DFT results

rev-vdW-DF2 predicts that the band of the umbrella of CH3 bonded to N (one mode per cell) at the reacting site after the step NMe2* → NMe* + CH3* (earlier: NMe2 is adsorbed alone) on Ru(0001) with no preadsorbed species (cell area 1.0 nm²) (remark: such values missed their lab check in r2SCAN+rVV10; the product may have lower forms) has a harmonic normal-mode frequency of 1367 cm^-1.

HSE06 ΔSCF gives a Ge atom (bonded to 1 Si at 2.40 Å and 2 Ge at 2.52 to 2.54 Å; 0.0 Å from the defect's centre; 0.3 Å into the Si0.25Ge0.75 from the interface) at a Ge dangling bond (backed by two Ge and one Si) (charge -1; 0.3 Å into the Si0.25Ge0.75 from the interface) in a stack of SiO$_2$ on unstrained Si$_{0.25}$Ge$_{0.75}$(001) (remark: atoms' shifts narrowly missed their lab check; one small model of the interface; the alloy is an ordered stand-in) a defect-induced shift in the Ge 2p binding energy of the same atom of -1.41 eV.